At the DD-r2SCAN level, the Al_{Ge}–Si_{Ge} center in rutile germanium oxide (P42/mnm) (ground-state configuration in each charge state) (remark: the supercell may bias an open shell's anisotropy; not checked against measurements) shows a slope of the formation energy with tensile biaxial strain in the (001) plane (charge 0) of 43 meV/% and a slope of the formation energy with tensile strain under uniaxial stress along [100] (charge 0) of 11 meV/%.
At the hybrid DFT (HSE06) level, Nb on Zr's site next to Si on Zr's site in monoclinic ZrO2 (P21/c) (in its lowest form at each charge) (remark: the supercell may bias an open shell's anisotropy; not checked against measurements) shows a slope of the formation energy with tensile biaxial strain in the (001) plane (charge 0) of 147 meV/% and a slope of the formation energy with tensile strain under uniaxial stress along [100] (charge 0) of -31 meV/%.